Q: What does r2SCAN give for substitutional molybdenum (Mo_Si) in Si (charge-neutral, N↑ − N↓ = 2)?
A: The nearest-neighbor Mo–Si distance (4 Si atoms) is 2.45 Å and the k_stretch(Mo–Si) for the 4 nearest Si atoms is 9.1 eV/Å².